{"compound": "F at the Σ9 (221)[1-10] symmetric tilt boundary in face-centred cubic Ir", "system": "sitting substitutionally on Ir positions, solute excess counted as 1.13 solute atoms per nm²", "method": "r2SCAN", "closest F-Ir approach [Å]": 2.01, "Bader charge of the F solute [e]": -0.66, "normal expansion relative to the clean grain boundary [Å]": -0.03}